{"formula": "alpha-gallium(III) nitride", "case": "(Fᵢ + Fe_Ga) complex, net magnetization 3 μB (q = +1), 4 μB (q = 0), metastable geometry for q = 0", "xc": "HSE06", "remark": "the same atoms are lower as another defect; may be a broken-symmetry spin state; the pair isn't bound at some charges; such barriers missed their lab check, and real ones can be far lower", "classical barrier to hole trapping by the defect in charge state 0, from configuration-coordinate curves [eV]": 0.05}
{"formula": "monoclinic hafnia", "case": "(V_O + W_Hf) complex, O site with 3 Hf at avg. 2.08 Å, spin moment 2 μB for charge +2 and 1 μB for charge +1, metastable state at charges +2 and +1", "xc": "r²SCAN", "remark": "such barriers missed their lab check, and real ones can be far lower", "height of the crossing point above the initial-state minimum in the configuration coordinate diagram, electron capture at q = +2 [eV]": 0.38, "electron capture barrier from Marcus theory (initial charge state +2) [eV]": 0.32}
{"formula": "baddeleyite (zirconium dioxide)", "case": "As_O, O site type: 3 × Zr at mean 2.09 Å, spin polarization 1 μB at q = +6 and 0 μB at q = +5, metastable minimum used for q = +5", "xc": "r²SCAN", "remark": "it has rearranged away from the named sites; one charge is never the lowest (negative U); an unsure charge correction; such barriers missed their lab check, and real ones can be far lower", "height of the crossing point above the initial-state minimum in the configuration coordinate diagram, electron capture at q = +6 [eV]": 1.39}
{"formula": "corundum (aluminum oxide)", "case": "Te_O, N↑ − N↓ equivalent to 0 μB at q = +4 and 1 μB at q = +3", "xc": "r²SCAN", "remark": "it has rearranged away from the named sites; one charge is never the lowest (negative U); an unsure charge correction; from an extrapolated curve; such barriers missed their lab check, and real ones can be far lower", "height of the crossing point above the initial-state minimum in the configuration coordinate diagram, electron capture at q = +4 [eV]": 1.61}
{"formula": "anatase (titania)", "case": "Cr_Ti, N↑ − N↓ equivalent to 1 μB at q = +1 and 2 μB at q = 0", "xc": "HISS", "remark": "the host also self-traps holes; such barriers missed their lab check, and real ones can be far lower", "classical barrier to hole trapping by the defect in charge state 0, from configuration-coordinate curves [eV]": 0.00, "hole capture barrier from Marcus theory (initial charge state 0) [eV]": 0.00}
{"formula": "HfZrO₄ (HZO)", "sg": "Pc", "case": "(Hᵢ + V_O) complex, O site, CN = 1 Hf + 2 Zr, ⟨d⟩ = 2.11 Å, M = 0 μB (q = +1) and 1 μB (q = 0)", "xc": "r²SCAN", "remark": "one charge is never the lowest (negative U); the host also self-traps holes; such barriers missed their lab check, and real ones can be far lower", "classical barrier to hole trapping by the defect in charge state 0, from configuration-coordinate curves [eV]": 2.40}
{"formula": "α-quartz SiO2", "sg": "P3221", "case": "Ge on Si's site next to interstitial Na, net spin 1 μB at charge 0 and 0 μB at charge -1, in a metastable form at charge 0", "xc": "r²SCAN", "remark": "it has rearranged away from the named sites; one charge is never the lowest (negative U); from an extrapolated curve; such barriers missed their lab check, and real ones can be far lower", "classical barrier to hole trapping by the defect in charge state -1, from configuration-coordinate curves [eV]": 0.96}
{"formula": "c-indium(III) oxide", "case": "N_O, N↑ − N↓ equivalent to 0 μB at q = +1 and 1 μB at q = 0", "xc": "r²SCAN", "remark": "one charge is never the lowest (negative U); one vibration describes it poorly; such barriers missed their lab check, and real ones can be far lower", "height of the crossing point above the initial-state minimum in the configuration coordinate diagram, electron capture at q = +1 [eV]": 0.48}